We ran r2SCAN shifted to the HSE06 gap on Hg2RbCsF8 (I-4) and found that its refractive index at 589 nm (across c) is 2.26 and its refractive index at 589 nm (along c) is 1.52.

We ran DFT-r2SCAN on Pd2BiO4 (I41/a) and found that its electrons per atom (filled shells, Bi 6s) is 1.8, its band centre from the Fermi level (filled shells, Bi 6s) is -9.13 eV, its electrons per atom (filled shells, Bi 6p) is 1.2, its band centre from the Fermi level (filled shells, Bi 6p) is -4.75 eV, its electrons per atom (filled shells, Pd 4d) is 8.4 and its band centre from the Fermi level (filled shells, Pd 4d) is -2.94 eV.

When GaRuCrTi (F-43m) is calculated with DFT-r2SCAN, the calculated band gap is 0.00 eV.

We ran r2SCAN+U on Ru2NiSrO8 (C2/m) and found that its largest spin moment within a sphere is 1.58 μB.

We ran r2SCAN+rVV10 on helium (Fm-3m) and found that its mean Bader basin volume (He) is 10.1 Å³.

We ran r2SCAN+U+rVV10 shifted to the HSE06 gap on VK2Br4Cl2 (C2/m) and found that its refractive index at 589 nm (at 36° from c) is 2.34, its refractive index at 589 nm (at 35° from b) is 2.40 and its refractive index at 589 nm (at 52° from a) is 2.82.

When IrTl2LiCl6 (P-3m1) is calculated with r2SCAN+rVV10 shifted to the HSE06 gap, the refractive index at long wavelengths is 2.04, the electronic permittivity is 4.15, the refractive index at 589 nm is 2.09, the birefringence at long wavelengths is 0.030, the birefringence at 589 nm is 0.034 and the Abbe number is 25.

We ran DFT-r2SCAN on Fe6NiRh5 (Immm) and found that its mean Bader basin volume (Fe) is 10.4 Å³, its mean Bader basin volume (Ni) is 12.4 Å³ and its mean Bader basin volume (Rh) is 16.5 Å³.

When Y2Pd3AuSi4 (P-4m2) is calculated with DFT-r2SCAN, the resistivity times mean free path along worst axis is 21.0 ×10⁻¹⁶ Ω m².

We ran DFT-r2SCAN on Ni4Ge3Si (Pm) and found that its interband ε2 (0.5 eV) is 28, its interband ε2 (0.75 eV) is 21, its interband ε2 (1 eV) is 17, its interband ε2 (1.25 eV) is 19, its interband ε2 (1.5 eV) is 21 and its interband ε2 (2 eV) is 24.

When Ca3SrGeSi3 (Pmm2) is calculated with DFT-HSE06, the calculated band gap is 0.00 eV.

We ran DFT-r2SCAN on Rh4CoFe (P4/mmm) and found that its mean Bader basin volume (Fe) is 10.0 Å³, its mean Bader basin volume (Co) is 10.3 Å³ and its mean Bader basin volume (Rh) is 14.7 Å³.

We ran DFT-r2SCAN on ZnRh3Ti2 (P-3m1) (remark: elastically unstable) and found that its density is 9.17 g/cm³.

When GaAgSiS4 (I-4) is calculated with DFT-r2SCAN, the electron density of states mass is 0.31 m_e, the effective density of conduction states at 300 K is 4.4e+18 per cm³, the distance to the next conduction band is 0.72 eV, the hole mass is 2.4 m_e, the hole density of states mass is 8.0 m_e and the effective density of valence states at 300 K is 5.7e+20 per cm³.

When C15H11BrO2S (P-1) is calculated with r2SCAN+rVV10, the elastic constant (C24) is 0.9 GPa, the elastic constant (C25) is 1.8 GPa, the elastic constant (C26) is 3.9 GPa, the elastic constant (C34) is 7.2 GPa, the elastic constant (C35) is 0.7 GPa and the elastic constant (C36) is 2.1 GPa.

When Ra2CaB2O6 (C2/m) is calculated with DFT-r2SCAN, the mean Bader charge (Ra) is 1.64 e, the mean Bader charge (Ca) is 1.61 e, the mean Bader charge (B) is 2.39 e and the mean Bader charge (O) is -1.61 e.